First-principles data

DFT (PBEsol) predicts that monoclinic AuPt2 [C2/m] (same cell size and shape as AuCu2) (remark: doubtful) has a mean distance to the nearest neighbour of 2.597 Å and a mean distance from the Pt site to its 12 nearest neighbours of 2.662 Å.